Task: estimate the r2SCAN result for Tl2Pb2O3 (I213).
Answer: enthalpy of formation -1.0 eV atom⁻¹

Q: What does PBEsol give for TcNaO$_{3}$ (Pm-3m)?
A: The enthalpy of formation is -1.7 eV atom⁻¹.

Q: What does r2SCAN give for AlRe$_{2}$ (I4/mmm)?
A: The enthalpy of formation is -0.3 eV atom⁻¹.

Task: estimate the r2SCAN result for Ir$_{3}$Fe (P4/mmm).
Answer: enthalpy of formation -0.1 eV atom⁻¹

Task: estimate the r2SCAN result for α-yttrium dicarbide.
Answer: enthalpy of formation -0.4 eV atom⁻¹
Measurements on it find a formation enthalpy of -26 kcal/mol (298.15 K).

Task: estimate the r2SCAN result for CoSCl$_{8}$ (P1).
Answer: enthalpy of formation -0.4 eV atom⁻¹

Task: estimate the r2SCAN result for CaSi(BO3)2 (R-3).
Answer: enthalpy of formation -2.9 eV atom⁻¹

Q: What does r2SCAN give for NiMo$_{5}$Ge$_{2}$ (I4/mcm)?
A: The enthalpy of formation is -0.1 eV atom⁻¹.

Q: What does r2SCAN give for Al$_{2}$Ga$_{3}$Sc (P4mm)?
A: The enthalpy of formation is -0.3 eV atom⁻¹.

Q: What does r2SCAN+rVV10 give for SrRhSi (P4/nmm)?
A: The enthalpy of formation is -0.8 eV atom⁻¹.

Q: What does r2SCAN give for Pt$_{4}$La$_{3}$Ge$_{16}$ (I4/mmm)?
A: The enthalpy of formation is -0.5 eV atom⁻¹.

Q: What does r2SCAN give for IrCa$_{3}$C$_{4}$ (Immm)?
A: The enthalpy of formation is -0.1 eV atom⁻¹.

Q: What does r2SCAN give for lithium hexafluorogallate (C2/m)?
A: The enthalpy of formation is -3.1 eV atom⁻¹.

Task: estimate the r2SCAN result for Li4Pd2As (R-3m).
Answer: enthalpy of formation -0.5 eV atom⁻¹

Task: estimate the r2SCAN result for NiBaRbH$_{6}$ (F-43m).
Answer: enthalpy of formation -0.4 eV atom⁻¹

Q: What does r2SCAN give for ErNb4C5 (R-3m)?
A: The enthalpy of formation is -0.6 eV atom⁻¹.

Q: What does r2SCAN+rVV10 give for Al$_{5}$AsO$_{9}$ (P-3)?
A: The enthalpy of formation is -3.0 eV atom⁻¹.

Task: estimate the r2SCAN result for AgRb$_{3}$O (Pm-3m).
Answer: enthalpy of formation -0.6 eV atom⁻¹

Task: estimate the LDA result for AlKSiS$_{4}$ (I-4).
Answer: enthalpy of formation -1.0 eV atom⁻¹

Q: What does r2SCAN+rVV10 give for BiY$_{2}$As (R-3m)?
A: The enthalpy of formation is -1.5 eV atom⁻¹.

Q: What does r2SCAN give for KBH4 (P-4m2)?
A: The enthalpy of formation is -0.4 eV atom⁻¹.
Measurements on KBH4 (Fm-3m) find a formation enthalpy of -227.4 kJ/mol, or -0.3928 eV/atom (298 K).

Q: What does r2SCAN+D4 give for CdAs (Pbca)?
A: The enthalpy of formation is -0.2 eV atom⁻¹.

Task: estimate the r2SCAN+rVV10 result for Sn$_{2}$Hg$_{5}$F$_{12}$ (P-1).
Answer: enthalpy of formation -2.0 eV atom⁻¹

Q: What does HSE06 give for CaOHF (Pmn2$_{1}$)?
A: The enthalpy of formation is -2.7 eV atom⁻¹.

Task: estimate the r2SCAN result for MoTiGeB$_{2}$ (P3m1).
Answer: enthalpy of formation -0.6 eV atom⁻¹

Q: What does r2SCAN give for RuCu2AlSi (Cmcm)?
A: The enthalpy of formation is -0.4 eV atom⁻¹.

Q: What does r2SCAN+rVV10 give for Ba$_{2}$NF (I4$_{1}$/amd)?
A: The enthalpy of formation is -2.0 eV atom⁻¹.

Q: What does r2SCAN give for SnPt$_{3}$Mg$_{3}$Ge$_{2}$ (I-4m2)?
A: The enthalpy of formation is -0.6 eV atom⁻¹.

Q: What does HSE06 give for Rb2(Cl3)(ClO4) (I-42m)?
A: The enthalpy of formation is -0.8 eV atom⁻¹.

Task: estimate the r2SCAN result for Zr$_{3}$Al$_{4}$Zn$_{3}$N$_{10}$ (R3m).
Answer: enthalpy of formation -1.3 eV atom⁻¹

Task: estimate the r2SCAN result for sodium aluminum hydride (I-4).
Answer: enthalpy of formation -0.2 eV atom⁻¹
Measurements on NaAlH4 (I41/a) find a formation enthalpy of -27 kcal/mol (298 K).

Q: What does r2SCAN give for AuPtSc$_{2}$ (P4/mmm)?
A: The enthalpy of formation is -1.1 eV atom⁻¹.